According to B3PW91, Sn2SiGeO8 (space group I-4m2, tetragonal) has a computed band gap of 3.8 eV.
According to HSE, ordered Au5Sn0.5Ge0.5 (space group P-1, triclinic) has a computed band gap of 0.0 eV.
At the HSE level, TaLaMg2Se6 (space group R-3, rhombohedral) shows a computed band gap of 1.2 eV.
According to HSE, NaHSe (space group P21/m, monoclinic) has a computed band gap of 3.5 eV.